Relaxed structures from a DFT study of C on Si's site next to interstitial H in SiC (F-43m); 3C polytype

They can include metastable forms, forms that only their symmetry keeps from distorting, and reference structures, such as a clean host or a free molecule. Many lattices were held, and may come from another functional. Learned potentials proposed many of the starting structures, and made any amorphous part.

A supercell with the defect (46 C, 1 H and 44 Si atoms, net moment 1 μB), relaxed in r2SCAN:
91
Lattice="6.535 6.535 -4.3567 -6.535 4.3567 -6.535 -6.535 4.3567 6.535" pbc="T T T"
C -1.088 9.837 -9.838
Si -0.005 8.73 -8.725
Si -2.159 10.918 -8.725
C -1.089 7.623 -7.625
C -3.226 9.84 -7.619
C 1.08 9.81 -7.628
Si -4.312 6.56 -6.493
Si -2.164 8.719 -6.53
Si 2.165 8.71 -6.541
Si -4.345 10.903 -6.532
C -5.439 5.457 -5.457
C -5.451 14.153 -5.453
C -1.085 5.408 -5.416
C -3.226 7.628 -5.41
C 1.083 7.618 -5.446
C -5.43 9.834 -5.414
C -1.083 9.804 -5.446
C -3.268 11.991 -5.447
Si -4.355 4.352 -4.362
Si -6.529 6.544 -4.365
Si 2.179 6.53 -4.362
Si -0.003 8.708 -4.355
Si -2.185 10.887 -4.368
Si -4.362 13.071 -4.359
Si -2.156 6.519 -4.337
Si -4.343 8.716 -4.347
Si -6.536 10.903 -4.346
C -3.236 5.407 -3.264
C 1.096 5.433 -3.256
C -7.623 5.471 -3.272
C -5.433 7.616 -3.27
C -1.079 7.613 -3.258
C 3.296 7.632 -3.302
C -7.626 9.8 -3.269
C -3.267 9.803 -3.263
C 1.083 9.801 -3.269
C -5.455 11.991 -3.265
C -1.032 3.083 -3.207
Si -2.142 4.295 -2.162
Si -6.541 4.366 -2.181
Si 2.225 4.399 -2.153
Si -4.344 6.514 -2.18
Si 0.005 6.524 -2.17
Si -8.728 6.554 -2.181
Si -6.535 8.706 -2.183
Si -2.183 8.696 -2.183
Si 2.185 8.719 -2.193
Si -8.718 10.891 -2.177
Si -4.374 10.886 -2.184
Si -0.038 10.875 -2.193
H 0.603 2.776 -1.583
C -1.033 1.148 -1.274
C -3.281 3.266 -1.09
C -5.448 5.444 -1.092
C -1.087 5.431 -1.075
C -7.629 7.626 -1.093
C -3.272 7.611 -1.091
C 1.1 7.621 -1.097
C -9.811 9.811 -1.083
C -5.453 9.793 -1.092
C -1.104 9.778 -1.103
C -3.295 11.969 -1.102
C 1.234 3.41 -0.948
Si -2.142 2.194 -0.06
Si -4.367 4.357 0.005
Si 0.025 4.397 0.043
Si -6.544 6.529 -0.007
Si -2.195 6.526 0.012
Si -8.717 8.707 0.003
Si -4.363 8.704 -0.005
Si -0.004 8.705 -0.01
Si -6.538 10.874 0.009
Si -2.197 10.874 -0.038
C -1.084 3.277 1.079
C -7.639 5.433 1.067
C -3.305 5.448 1.12
C -9.807 7.618 1.087
C -5.452 7.617 1.082
C -1.093 7.62 1.087
C -3.274 9.798 1.08
Si -2.19 4.361 2.178
Si -8.731 6.498 2.162
Si -4.415 6.549 2.218
Si -6.521 8.652 2.218
Si -2.182 8.717 2.17
C -3.301 3.3 3.267
C -5.631 5.505 3.327
C -3.274 7.63 3.276
C -6.876 6.195 4.018
Si -4.415 4.396 4.369
Si -6.521 4.397 6.475

A supercell with the defect (46 C, 1 H and 44 Si atoms, net moment 1 μB), relaxed in HSE06:
91
Lattice="6.535 6.535 -4.3567 -6.535 4.3567 -6.535 -6.535 4.3567 6.535" pbc="T T T"
C -1.087 9.838 -9.839
Si -0.005 8.73 -8.725
Si -2.158 10.918 -8.726
C -1.089 7.622 -7.626
C -3.225 9.841 -7.619
C 1.08 9.81 -7.628
Si -4.31 6.56 -6.492
Si -2.164 8.719 -6.53
Si 2.165 8.71 -6.541
Si -4.344 10.903 -6.532
C -5.439 5.457 -5.458
C -5.452 14.153 -5.453
C -1.085 5.407 -5.415
C -3.225 7.628 -5.409
C 1.083 7.618 -5.445
C -5.429 9.835 -5.413
C -1.083 9.804 -5.446
C -3.268 11.991 -5.447
Si -4.356 4.352 -4.362
Si -6.529 6.544 -4.365
Si 2.179 6.53 -4.362
Si -0.003 8.708 -4.355
Si -2.185 10.887 -4.368
Si -4.362 13.071 -4.359
Si -2.156 6.518 -4.336
Si -4.343 8.716 -4.347
Si -6.536 10.903 -4.345
C -3.235 5.406 -3.264
C 1.096 5.433 -3.256
C -7.623 5.472 -3.272
C -5.432 7.616 -3.27
C -1.079 7.612 -3.258
C 3.297 7.633 -3.303
C -7.626 9.8 -3.269
C -3.266 9.803 -3.262
C 1.082 9.801 -3.268
C -5.455 11.991 -3.265
C -1.028 3.077 -3.204
Si -2.141 4.293 -2.162
Si -6.541 4.367 -2.181
Si 2.227 4.4 -2.152
Si -4.344 6.513 -2.181
Si 0.005 6.524 -2.17
Si -8.729 6.555 -2.181
Si -6.535 8.706 -2.183
Si -2.183 8.695 -2.182
Si 2.185 8.719 -2.194
Si -8.718 10.89 -2.177
Si -4.374 10.886 -2.184
Si -0.039 10.876 -2.193
H 0.607 2.779 -1.581
C -1.029 1.152 -1.279
C -3.281 3.265 -1.09
C -5.448 5.444 -1.092
C -1.087 5.431 -1.075
C -7.629 7.626 -1.093
C -3.272 7.611 -1.09
C 1.101 7.621 -1.097
C -9.812 9.811 -1.083
C -5.454 9.793 -1.091
C -1.104 9.777 -1.102
C -3.296 11.969 -1.101
C 1.235 3.411 -0.947
Si -2.141 2.193 -0.062
Si -4.367 4.357 0.005
Si 0.026 4.399 0.044
Si -6.544 6.529 -0.008
Si -2.196 6.526 0.012
Si -8.718 8.707 0.003
Si -4.363 8.704 -0.005
Si -0.004 8.705 -0.01
Si -6.538 10.874 0.01
Si -2.197 10.875 -0.039
C -1.084 3.277 1.079
C -7.638 5.433 1.066
C -3.307 5.448 1.121
C -9.806 7.618 1.088
C -5.452 7.617 1.082
C -1.094 7.62 1.087
C -3.274 9.798 1.08
Si -2.19 4.361 2.177
Si -8.731 6.497 2.163
Si -4.418 6.548 2.219
Si -6.521 8.65 2.219
Si -2.183 8.717 2.17
C -3.303 3.301 3.267
C -5.636 5.509 3.331
C -3.275 7.63 3.276
C -6.884 6.187 4.01
Si -4.417 4.397 4.368
Si -6.522 4.398 6.473

A supercell with the defect (46 C, 1 H and 44 Si atoms, net moment 1 μB), relaxed in PBEsol:
91
Lattice="6.535 6.535 -4.3567 -6.535 4.3567 -6.535 -6.535 4.3567 6.535" pbc="T T T"
C -1.087 9.839 -9.841
Si -0.006 8.731 -8.725
Si -2.158 10.919 -8.726
C -1.089 7.622 -7.626
C -3.225 9.84 -7.619
C 1.079 9.811 -7.627
Si -4.311 6.558 -6.494
Si -2.164 8.718 -6.53
Si 2.163 8.711 -6.54
Si -4.344 10.902 -6.532
C -5.439 5.456 -5.458
C -5.451 14.152 -5.453
C -1.085 5.405 -5.414
C -3.225 7.628 -5.409
C 1.082 7.619 -5.445
C -5.429 9.834 -5.414
C -1.083 9.805 -5.445
C -3.268 11.991 -5.447
Si -4.356 4.352 -4.362
Si -6.529 6.544 -4.366
Si 2.178 6.531 -4.362
Si -0.004 8.708 -4.354
Si -2.185 10.887 -4.369
Si -4.362 13.071 -4.358
Si -2.156 6.518 -4.336
Si -4.343 8.716 -4.347
Si -6.536 10.903 -4.346
C -3.234 5.404 -3.263
C 1.095 5.433 -3.257
C -7.624 5.473 -3.272
C -5.431 7.615 -3.27
C -1.079 7.612 -3.257
C 3.298 7.633 -3.305
C -7.626 9.799 -3.27
C -3.266 9.804 -3.261
C 1.083 9.803 -3.266
C -5.455 11.992 -3.265
C -1.02 3.071 -3.195
Si -2.139 4.292 -2.164
Si -6.542 4.368 -2.181
Si 2.227 4.399 -2.155
Si -4.343 6.512 -2.181
Si 0.004 6.523 -2.169
Si -8.73 6.556 -2.181
Si -6.534 8.705 -2.183
Si -2.183 8.695 -2.182
Si 2.187 8.718 -2.195
Si -8.718 10.889 -2.178
Si -4.375 10.887 -2.183
Si -0.04 10.878 -2.191
H 0.591 2.764 -1.597
C -1.021 1.16 -1.285
C -3.282 3.265 -1.09
C -5.448 5.444 -1.092
C -1.089 5.43 -1.075
C -7.629 7.627 -1.093
C -3.272 7.611 -1.09
C 1.102 7.62 -1.098
C -9.812 9.809 -1.084
C -5.453 9.793 -1.091
C -1.102 9.778 -1.102
C -3.296 11.971 -1.1
C 1.231 3.407 -0.952
Si -2.139 2.192 -0.062
Si -4.367 4.357 0.005
Si 0.024 4.397 0.043
Si -6.543 6.53 -0.008
Si -2.197 6.525 0.013
Si -8.717 8.707 0.003
Si -4.362 8.705 -0.005
Si -0.002 8.704 -0.01
Si -6.539 10.873 0.01
Si -2.196 10.876 -0.039
C -1.085 3.276 1.078
C -7.637 5.434 1.067
C -3.308 5.448 1.123
C -9.805 7.618 1.09
C -5.451 7.617 1.083
C -1.093 7.62 1.086
C -3.273 9.8 1.08
Si -2.19 4.36 2.177
Si -8.73 6.497 2.164
Si -4.418 6.547 2.222
Si -6.523 8.649 2.221
Si -2.182 8.717 2.169
C -3.304 3.302 3.267
C -5.642 5.517 3.339
C -3.273 7.63 3.274
C -6.877 6.194 4.018
Si -4.417 4.399 4.367
Si -6.524 4.399 6.472

A supercell with the defect (46 C, 1 H and 44 Si atoms, net moment 1 μB), relaxed in RPBE:
91
Lattice="6.535 6.535 -4.3567 -6.535 4.3567 -6.535 -6.535 4.3567 6.535" pbc="T T T"
C -1.087 9.838 -9.84
Si -0.006 8.731 -8.725
Si -2.159 10.919 -8.726
C -1.089 7.622 -7.626
C -3.225 9.84 -7.619
C 1.079 9.811 -7.627
Si -4.311 6.558 -6.493
Si -2.164 8.718 -6.53
Si 2.164 8.711 -6.54
Si -4.344 10.902 -6.532
C -5.44 5.456 -5.458
C -5.451 14.153 -5.453
C -1.085 5.406 -5.415
C -3.225 7.628 -5.409
C 1.082 7.618 -5.445
C -5.429 9.834 -5.414
C -1.083 9.805 -5.445
C -3.268 11.991 -5.447
Si -4.356 4.352 -4.362
Si -6.529 6.544 -4.366
Si 2.178 6.531 -4.362
Si -0.004 8.708 -4.354
Si -2.185 10.887 -4.368
Si -4.362 13.071 -4.358
Si -2.156 6.518 -4.336
Si -4.343 8.716 -4.347
Si -6.537 10.903 -4.346
C -3.235 5.405 -3.263
C 1.095 5.433 -3.257
C -7.624 5.473 -3.272
C -5.432 7.616 -3.27
C -1.079 7.612 -3.257
C 3.297 7.633 -3.304
C -7.626 9.799 -3.27
C -3.266 9.804 -3.261
C 1.083 9.802 -3.267
C -5.455 11.992 -3.265
C -1.024 3.078 -3.2
Si -2.14 4.294 -2.164
Si -6.542 4.367 -2.181
Si 2.227 4.4 -2.155
Si -4.343 6.512 -2.181
Si 0.004 6.523 -2.169
Si -8.73 6.555 -2.182
Si -6.535 8.706 -2.183
Si -2.183 8.695 -2.182
Si 2.186 8.718 -2.194
Si -8.718 10.89 -2.178
Si -4.375 10.887 -2.183
Si -0.039 10.877 -2.192
H 0.597 2.77 -1.591
C -1.025 1.156 -1.278
C -3.281 3.265 -1.09
C -5.447 5.444 -1.092
C -1.089 5.43 -1.075
C -7.629 7.627 -1.093
C -3.272 7.611 -1.09
C 1.101 7.62 -1.098
C -9.812 9.809 -1.084
C -5.454 9.793 -1.091
C -1.103 9.778 -1.102
C -3.296 11.971 -1.1
C 1.231 3.406 -0.953
Si -2.14 2.191 -0.061
Si -4.367 4.357 0.005
Si 0.024 4.398 0.044
Si -6.543 6.53 -0.008
Si -2.196 6.525 0.013
Si -8.718 8.707 0.002
Si -4.362 8.705 -0.005
Si -0.003 8.704 -0.01
Si -6.539 10.874 0.01
Si -2.196 10.875 -0.038
C -1.085 3.276 1.078
C -7.638 5.434 1.066
C -3.307 5.448 1.122
C -9.806 7.619 1.089
C -5.452 7.617 1.083
C -1.093 7.619 1.086
C -3.273 9.799 1.081
Si -2.19 4.36 2.177
Si -8.73 6.498 2.164
Si -4.416 6.546 2.22
Si -6.523 8.651 2.22
Si -2.182 8.717 2.17
C -3.303 3.301 3.267
C -5.635 5.513 3.335
C -3.274 7.629 3.274
C -6.878 6.193 4.017
Si -4.416 4.397 4.367
Si -6.524 4.398 6.473
